DFT results

r2SCAN run on H_i defect in amorphous In-Hf-Zn oxide, cation ratio In:Hf:Zn = 3:1:2, charge state q = -1, H with one Zn neighbor at 1.66 Å, In neighbors at 2.03 and 2.04 Å and the closest O 2.39 Å away (remark: a learned potential made the glass; this method's wavenumbers just missed their lab check) finished: highest-frequency H vibrational mode (harmonic) = 1427 cm-1, Bader charge of H = -0.44 e
r2SCAN run on O vacancy capturing one H in amorphous In-Sn-O (In:Sn = 5:1), q = +1, H–In = 2.01 and 2.04 Å, nearest O at 2.79 Å from H (remark: a learned potential made the glass; this method's wavenumbers just missed their lab check) finished: highest-frequency H vibrational mode (harmonic) = 1164 cm-1, Bader charge of H = -0.50 e
r2SCAN run on H interstitial in amorphous In-Hf-O (In:Hf = 5:1), q = -1, H–In = 1.73 and 2.13 Å, nearest O at 2.27 Å from H (remark: a learned potential made the glass; this method's wavenumbers just missed their lab check) finished: highest-frequency H vibrational mode (harmonic) = 1866 cm-1, Bader charge of H = -0.41 e
r2SCAN run on O vacancy capturing one H in amorphous Sn-Zn-O (Sn:Zn = 1:2), q = -1, H–Zn = 1.63 and 1.64 Å, nearest O at 2.23 Å from H (remark: a learned potential made the glass; this method's wavenumbers just missed their lab check) finished: highest-frequency H vibrational mode (harmonic) = 1674 cm-1, Bader charge of H = -0.41 e
r2SCAN run on substitutional hydrogen on an oxygen site, H_O, in amorphous indium gallium tin oxide (In:Ga:Sn = 4:1:1), q = -1, H–In = 1.85 and 1.98 Å, nearest O at 2.35 Å from H (remark: a learned potential made the glass; this method's wavenumbers just missed their lab check) finished: highest-frequency H vibrational mode (harmonic) = 1319 cm-1, Bader charge of H = -0.46 e
r2SCAN run on interstitial H in amorphous In-W oxide (In:W = 14:1), charge -1, with H bonded to In at 1.72 Å, In at 1.86 Å, and 2.45 Å from the nearest O (remark: a learned potential made the glass; this method's wavenumbers just missed their lab check) finished: highest-frequency H vibrational mode (harmonic) = 2063 cm-1, Bader charge of H = -0.40 e